Calculated properties

crystal; space group; system; functional; remark; result
wolframite-type ScTaO4; -; -; r²SCAN; -; "volumetric mass density 6.89 g/cm3; energy above the lowest-energy combination of other phases -71 meV/atom; energy of cohesion 7.37 eV/atom"
Pt2SnSe2; P63/mmc; no spin; r²SCAN+rVV10; -; E_f -0.37 eV/atom
Ge2RuO6; Pbcn, #60; -; r²SCAN; -; mean atomic volume 9.6 Å^3/atom
(001)-oriented TaCo6Ni surface; P4/mmm, #123; -; r²SCAN; -; surface energy 2.50 J/m^2
(105)-oriented Hf2TiN surface; Immm, #71; -; r²SCAN; -; surface energy 2.14 J/m^2
full-Heusler Co2FeAl; -; -; GGA-PBEsol; -; "volumetric mass density 7.48 g/cm3; energy above the lowest-energy combination of other phases -22 meV/atom; DOS(E_F) 0.26 per eV per atom"
Ru34SiO2; P-3m1; -; r²SCAN; -; "volumetric mass density 11.66 g/cm3; energy of cohesion 6.22 eV/atom; DOS(E_F) 0.758 per eV per atom"
CrMn2Co3B3; Pmma, #51; -; r²SCAN; -; "max. atomic moment 2.82 μB; μ_0M 1.48 T; Fermi-level spin polarization magnitude 45 %; energy advantage of parallel spin alignment over the best alternative arrangement 66 meV per magnetic atom"
Tl4In2Se5; Pna21; (111) surface; r²SCAN+rVV10; perhaps lowered by a distortion; surface energy 0.43 J/m^2
K3Mg3Mn2Zn7SbP8; Cm, #8; transition: Néel; HSE06 fit to orders; -; θ_CW (HSE06, fit to magnetic configurations) -473 K
BiNbO4; C2/c, #15; -; r²SCAN; -; E_f -2.29 eV/atom
LiCa2NiN2; P42/mnm; -; GGA-PBEsol; -; mean atomic volume 14.8 Å^3/atom
Cu2CrVO4; P2/m, #10; reaction: anode_Li; the RPA on a reaction (on r²SCAN's orbitals, with some energies from r²SCAN); from its rivals; V_avg (RPA, vs. Li, lower cutoff 0.05 V) 1.14 V
La4Co5Ru; P-1, #2; -; r²SCAN; -; bulk modulus 67 GPa
MnAu2Sn3; P-4m2, #115; -; r²SCAN; -; "max. atomic moment 4.37 μB; μ_0M 0.38 T; Fermi-level spin polarization magnitude 1 %; energy advantage of parallel spin alignment over the best alternative arrangement 25 meV per magnetic atom"
Li4MnTiTa3S9; R3m; -; r²SCAN+rVV10; -; "spin rotation per unit length along the spiral propagation direction 355 ° per nm; spin-spiral wavelength λ 10 Å; canting angle from collinear alignment of the spin spiral's closest spins that rotate relative to each other 60 °"